individual Sb atom on the (111) surface of Ni / RPBE / shortest distance to an Ni atom at the transition state of the lowest-barrier hop 2.44 Å / saddle-point height over the outermost atom of the clean surface, lowest-energy hopping path 1.99 Å / Bader charge at the saddle point of the lowest-barrier hop 0.22 e / abs(m_s) of the adatom from Hirshfeld partitioning, saddle point of the lowest-barrier hop 0.01 μ_B